crystal & symmetry & case & method & remark & surface energy [J m-2] \\
\hline
(101) MgZr5Zn4 surface & P4/mmm, no. 123 & 9.7 Å film & PET-OMAD-S (machine-learned potential) & - & 1.68 \\
Mg3TiRh4 & R-3m & (11-20) surface, 4.3 Å film & r2SCAN & - & 1.77 \\
ZnP2 & Pna21 & (100) surface, 4.6 Å film & WC & doubtful: it includes the strain energy of another functional's geometry & 0.65 \\
(110) Nb5IrRh4 surface & P4/mmm, no. 123 & 6.0 Å film & r2SCAN+D3(BJ)-ATM & doubtful: it includes the strain energy of another functional's geometry & 2.89 \\